rev-vdW-DF2//r²SCAN+rVV10 gives the reaction O-[C3H9Si]* + MoCl5 → O-MoCl4* + [C3H9Si]Cl at a full inhibitor layer of (dimethylamino)trimethylsilane (bound by SiMe3(NMe2) + H* → SiC3H9* + C2H7N; 2.7 per nm²), less one molecule per cell, on amorphous Al₂O₃ surface bearing 7.2 OH groups per nm² (surface cell area 1.11 nm²) (remark: not checked against measurements; one patch of a glass that a learned potential made; the slab has a lower form) a transition-state energy (relative to the separated reactants) of 0.28 eV, an activation barrier (from the adsorbed state) of 1.49 eV, a reaction energy (from the separated reactants to the adsorbed products) of -1.56 eV and a reaction energy (from the separated reactants to the separated products) of -1.15 eV. optB88-vdW//r²SCAN+rVV10 gives the reaction [C2H2O2]H* + RuO4 → [C2H2O2]ORuO2(OH)* at a full inhibitor layer of acetic acid (bound by AcOH → C2H3O2* + ½ H2; 7.6 per nm²) on clean ruthenium (0001) surface (surface cell area 1.57 nm²) (remark: not checked against measurements; from a constrained structure, not a true saddle) a transition-state energy (relative to the separated reactants) of 0.20 eV. HSE06-D3(BJ)//r²SCAN+rVV10 gives the reaction Ru(tmm)(CO)3 → Ru(tmm)(CO)2* + CO (Ru(tmm)(CO)3 = tricarbonyl(trimethylenemethane)ruthenium) at a full inhibitor layer of CF3COOH (bound by CF3COOH + NH2* → C2O2F3* + NH3; 3.4 per nm²), less one molecule per cell, on amorphous Si3N4 with 4.3 NH2 and 4.3 NH per nm² (1.16 nm² cell) (remark: not checked against measurements; an unconfirmed saddle; its edge-sharing tetrahedra may be unusually reactive; one patch of a glass that a learned potential made; the slab has a lower form) a transition-state energy (relative to the separated reactants) of 1.27 eV, an activation barrier (from the adsorbed state) of 1.93 eV and a shift of the transition-state energy by the inhibitor (inhibited less uninhibited surface, each at its best site) of 0.43 eV. rev-vdW-DF2//r²SCAN+rVV10 predicts that the reaction O-[C3H9Si]* + CoCp2 → O-Co(C5H5)* + [C3H9Si]C5H5 (CoCp2 = bis(cyclopentadienyl)cobalt) at a full inhibitor layer of (dimethylamino)trimethylsilane (bound by SiMe3(NMe2) + H* → SiC3H9* + C2H7N; 0.7 per nm²) on methylated amorphous SiO2 (a model of SiOCH), with 2.8 Si-CH3 and 1.4 OH per nm² (1.45 nm² cell) (remark: not checked against measurements; a higher saddle may lie on the way; from a constrained structure, not a true saddle; one patch of a glass that a learned potential made; the slab may have a lower form) has a transition-state energy (relative to the separated reactants) of 2.24 eV and an activation barrier (from the adsorbed state) of 2.79 eV. rev-vdW-DF2//r²SCAN+rVV10 gives the reaction Hf(NMe2)4 → Hf(NMe2)3* + NMe2* (Hf(NMe2)4 = tetrakis(dimethylamido)hafnium) at a full inhibitor layer of pyridine (bound by pyridine → C5H4N* + ½ H2; 4.7 per nm²) on clean tungsten (110) surface (surface cell area 1.48 nm²) (remark: not checked against measurements; a higher saddle may lie on the way; an unconfirmed saddle; the inhibitors move aside, over an unknown barrier) a transition-state energy (relative to the separated reactants) of 2.78 eV, an activation barrier (from the adsorbed state) of 3.36 eV and a shift of the transition-state energy by the inhibitor (inhibited less uninhibited surface, each at its best site) of 5.78 eV. r²SCAN+rVV10 predicts that the reaction Ta-O + HF → Ta-F + H-O of one molecule with one Ta-O bond in amorphous-phase Ta₂O₅ (representative scissile bond of 1.84 Å, attacked Ta center 6-fold coordinated by O, departing O 2-fold by Ta with a bond angle of 145°) (remark: barely checked against measurements; a learned potential made the glass; other bonds change too; probably about 0.2 eV too low, to judge by coupled cluster on molecules; the search is unsure in glasses with a metal; the attacked bond doesn't fully break; a higher saddle may lie on the way) has a transition-state energy (relative to the free gas and the empty glass) of 1.29 eV and an activation barrier (from the molecule's lowest state beside the bond) of 1.46 eV. rev-vdW-DF2//r²SCAN+rVV10 gives the reaction O-H* + HfCp2Me2 → O-Hf(C5H5)Me2* + CpH (HfCp2Me2 = bis(cyclopentadienyl)dimethylhafnium) at a full inhibitor layer of (dimethylamino)trimethylsilane (bound by SiMe3(NMe2) + H* → SiC3H9* + C2H7N; 2.5 per nm²) on amorphous HfO2 with 6.7 OH per nm² (1.19 nm² cell) (remark: not checked against measurements; from a constrained structure, not a true saddle; one patch of a glass that a learned potential made) a transition-state energy (relative to the separated reactants) of 1.77 eV, an activation barrier (from the adsorbed state) of 2.43 eV and a shift of the transition-state energy by the inhibitor (inhibited less uninhibited surface, each at its best site) of 1.54 eV. ωB97M-V//r²SCAN+rVV10 gives the reaction [C2H5O]* + Ru(tmm)(CO)3 → [C2H5O]Ru(tmm)(CO)2* + CO (Ru(tmm)(CO)3 = tricarbonyl(trimethylenemethane)ruthenium) at a full inhibitor layer of ethanol (bound by EtOH + OH* → C2H5O* + H2O; 4.1 per nm²), less one molecule per cell, on amorphous TiO₂ surface bearing 4.1 OH groups per nm² (surface cell area 1.46 nm²) (remark: not checked against measurements; an unconfirmed saddle; one patch of a glass that a learned potential made) a transition-state energy (relative to the separated reactants) of 0.90 eV and an activation barrier (from the adsorbed state) of 1.61 eV. r²SCAN+rVV10 gives the reaction HfCp(NMe2)3 → Hf(C5H5)(NMe2)2* + NMe2* (HfCp(NMe2)3 = (cyclopentadienyl)tris(dimethylamido)hafnium) at a full inhibitor layer of acetylacetone (enol) (bound by Hacac → C5H7O2* + ½ H2; 2.7 per nm²) on clean copper (111) surface (surface cell area 1.48 nm²) (remark: not checked against measurements; a structure isn't fully relaxed; from a constrained structure, not a true saddle; the inhibitors move aside, over an unknown barrier) a transition-state energy (relative to the separated reactants) of 1.49 eV, an activation barrier (from the adsorbed state) of 2.21 eV and a shift of the transition-state energy by the inhibitor (inhibited less uninhibited surface, each at its best site) of 2.27 eV. rev-vdW-DF2//r²SCAN+rVV10 gives the reaction Ru(EtCp)2 → C14H17Ru* + H* (by C-H scission, on the surface's metal atoms; Ru(EtCp)2 = bis(ethylcyclopentadienyl)ruthenium) at a full inhibitor layer of bis(dimethylamino)dimethylsilane (bound by SiMe2(NMe2)2 → SiC4H12N* + C2H6N*; 1.1 per nm²) on TiN(100) (clean surface) (surface cell area 1.78 nm²) (remark: not checked against measurements; from a constrained structure, not a true saddle) a transition-state energy (relative to the separated reactants) of 1.08 eV, an activation barrier (from the adsorbed state) of 1.73 eV and a shift of the transition-state energy by the inhibitor (inhibited less uninhibited surface, each at its best site) of 0.60 eV.